An O atom (bonded to 3 Ga; 2.63 Å from the defect) at an O vacancy holding one H (charge +1; as H on metal; the missing O was bonded to 3 Ga; nearest metals Ga at 1.7 Å, Ga at 1.8 Å, Ga at 2.6 Å, Ga at 3.3 Å and Ga at 3.4 Å) in amorphous gallium-zinc oxide (5:1 Ga:Zn) was studied in HSE06 on r²SCAN geometries (remark: such values missed their lab check; a learned potential made the glass; includes a lasting rearrangement of the glass), where its quadrupole coupling C_Q of ¹⁷O equals 5.80 MHz.
Within r²SCAN, an O atom (bonded to 3 In at 2.06 to 2.18 Å) in amorphous In-Ga-Zn oxide (In:Ga:Zn = 3:1:1) (defect-free, quenched sample 5) (remark: such values missed their lab check; a learned potential made the glass) is found to have a quadrupole coupling C_Q of ¹⁷O of 3.10 MHz and a field-gradient asymmetry η of 0.62.